First-principles data

rhombohedral Ag7Zr6F31 [R-3, no. 148], -1% uniaxial strain along [11-20] / r2SCAN+rVV10+SOC / computed band gap 3.11 eV
hexagonal Hf3Pd2In3 [P-62m, no. 189] / rev-vdW-DF2 / computed band gap 0.00 eV
cubic RhCo3P [Pm-3m, no. 221] / PBEsol+DMFT / computed band gap 0.00 eV
orthorhombic Cd2Hg3S4Se [Imm2, no. 44] / DFT-PBEsol / computed band gap 0.00 eV
monoclinic B2S2O9 [C2, no. 5], at 6 GPa / rev-vdW-DF2 / computed band gap 6.85 eV
orthorhombic Mo2WPt6Cu3 [Cmmm, no. 65], +2% biaxial strain in the (001) plane / DFT-HSE06 / computed band gap 0.00 eV
orthorhombic ScPt2Sn [Cmcm, no. 63] / DFT-HSE06 / computed band gap 0.00 eV
trigonal GeBr2 [P-3m1, no. 164] / DD-RSH-CAM / computed band gap 3.28 eV
rhombohedral In7PBi4Sb2 [R3m, no. 160] / DFT-r2SCAN / computed band gap 0.00 eV
trigonal Zr5SSe9 [P3m1, no. 156], -3% biaxial strain in the (0001) plane / HSEsol / computed band gap 0.43 eV
monoclinic Cu4Al2InBS8 [C2, no. 5], +1% biaxial strain in the (001) plane / SCAN / computed band gap 1.69 eV
cubic Li2PtBr6 [Fm-3m, no. 225] / WC / computed band gap 0.96 eV
hexagonal ZrAgGa [P63/mmc, no. 194] / DFT-PBEsol / computed band gap 0.00 eV
monoclinic Mn2Co2Al7 [C2/m, no. 12] / DFT-PBEsol / computed band gap 0.00 eV
IrCo [Pm-3m], on the lattice of IrAl / PBEsol+DMFT / computed band gap 0.00 eV
monoclinic GaAlBSb3 [Cc, no. 9], P1 order with 71% unlike pairs / DFT-HSE06 / computed band gap 1.08 eV
cubic YTiF6 [Fm-3m, no. 225], -1% biaxial strain in the (110) plane / WC / computed band gap 0.00 eV
orthorhombic In4AsSb3 [I222, no. 23] / DFT-PBEsol / computed band gap 0.00 eV
tetragonal PbZn4S3Te2 [I4/mmm, no. 139], on the lattice of PbCd4S3Te2 / DFT-HSE06 / computed band gap 0.00 eV
tetragonal TaCoAl5 [P4/mmm, no. 123] / DFT-HSE06 / computed band gap 0.00 eV
HfZrTi2Se8, two-dimensional crystal / DFT-HSE06 / computed band gap 0.62 eV
triclinic C2H8Cl2N4Te2Zn [P-1, no. 2] / DD-RSH-CAM / computed band gap 5.10 eV
monoclinic LaPd4Al3 [C2/m, no. 12], +1% biaxial strain in the (0001) plane / TM / computed band gap 0.00 eV
orthorhombic Ba3CdO4 [Cmmm, no. 65], on the lattice of Ba3SrO4 / DFT-PBEsol / computed band gap 1.17 eV
CoNi3 [I4/mmm] / DFT-HSE06 / computed band gap 0.00 eV
rhombohedral TiSnTaS6 [R3, no. 146] / HSE06+D3(BJ) / computed band gap 0.00 eV
triclinic Al3AuO6 [P-1, no. 2] / DFT-HSE06 / computed band gap 3.44 eV
orthorhombic TaNbAs2 [Imm2, no. 44], -2.4% biaxial strain in the (001) plane / vdW-DF2 / computed band gap 0.00 eV
trigonal SrHfN2O8 [P-3, no. 147] / HSE12 / computed band gap 6.18 eV
triclinic C10H4N2S2 [P-1, no. 2], +1% biaxial strain in the (010) plane / DD-r2SCANH / computed band gap 3.75 eV
tetragonal PtMn8 [I4/mmm, no. 139] / GAM / computed band gap 0.00 eV
orthorhombic Sc4Fe3Pd [Cmmm, no. 65] / DFT-PBEsol (remark: doubtful: it relaxed to a cell whose proportions differ from the given one's by over 8%) / computed band gap 0.00 eV